ZnCuS₂ (space group P3m1, no. 156) / DFT-PBEsol / formation energy per atom -0.49 eV/atom
MoMgCa₂O₆ (space group I4/m, no. 87) / DFT-PBE / formation energy per atom -2.64 eV/atom
Ag3Cu3Bi2 (space group Pmm2) / DFT-PBE / formation energy per atom 0.15 eV/atom
Al₇Co₄Ir (space group Pmmm, no. 47) / DFT-PBEsol (remark: doubtful: it includes the strain energy of another functional's geometry) / formation energy per atom -0.32 eV/atom
NiMnHg₂F₁₀ (space group P2₁/c, no. 14) / PBE+U / formation energy per atom -2.11 eV/atom
CaMg2 (space group P63/mmc) / DFT-PBE / formation energy per atom -0.12 eV/atom [observed: formation enthalpy = -39.3 kJ/mol]
BaHo2FeS5 (space group I4/mcm) / DFT-PBE / formation energy per atom -1.95 eV/atom
In₄P₂AsSb (space group R3m, no. 160) / MACE-MPA-0+D3(BJ) (machine-learned potential) / formation energy per atom -0.11 eV/atom
TiZrPb₂O₆ (space group Pmm2, no. 25) / DFT (LDA) / formation energy per atom -2.65 eV/atom
TiCoGe2Si2 (space group R3m) / MACE-MPA-0 (machine-learned potential) / formation energy per atom -0.28 eV/atom
Zr₂BaPbO₆ (space group P4/mmm, no. 123) / DFT-PBEsol / formation energy per atom -2.96 eV/atom
Si₄C₃Ge (space group Amm2, no. 38) / MS2 (remark: doubtful: it includes the strain energy of another functional's geometry) / formation energy per atom 0.26 eV/atom
Ni3Cu3Sn2 (space group R3m) / DFT-PBE / formation energy per atom -0.05 eV/atom
Sn₂Ca₂Se₃Te₃ (space group Cm, no. 8) / DFT (LDA) / formation energy per atom -0.76 eV/atom
WMoTe4 (space group P-6m2) / optB88-vdW / formation energy per atom -0.08 eV/atom
Pd₃Co₃Mg₂C₂ (space group P4̄m2, no. 115) / SCAN (remark: doubtful: it includes the strain energy of another functional's geometry) / formation energy per atom 0.01 eV/atom